Calculated properties

Hf2IrPdSi2 [Pmc21], 1 + 1 superlattice
functional: r2SCAN meta-GGA
average nearest-neighbor distance around Ir (CN = 12): 2.805 Å